gaseous Mg(NH2)(NHtBu), name: amido(tert-butylamido)magnesium; ωB97M-V//ωB97X-D3(BJ); change in the cation's energy on relaxing from the neutral's geometry -0.26 eV
NH2 adsorbed on Ir(111) precovered with 2.9 PF3 per nm², 1.03 nm² cell; RPBE//rev-vdW-DF2 (remark: the same calculation in rev-vdW-DF2 missed its lab check on clean surfaces); formation energy (against NH3(g) and H2(g)) 0.17 eV; change in adsorption energy from the clean surface (positive if weaker) 0.09 eV